* C12H18IN in P21: r²SCAN+rVV10 V/N 9.6 Å^3/atom